DFT results

Formula & Case & Method & Remark & Segregation energy (from the interior of Si) [eV] & Segregation energy (from the interior of Si0.5Ge0.5) [eV] & Shift of the band offsets (Si0.5Ge0.5 less Si) [eV] \\
\hline
O as an interstitial at the interface of Si0.5Ge0.5 on Si(111) & 0.65×10¹⁴ per cm² & r2SCAN & the alloy is an ordered stand-in & -0.30 & 0.03 & -0.01 \\